Computed values

GGA-PBE gives V₂Cr₄Si₅ (#72) a largest spin moment on one atom of 0.510 μB.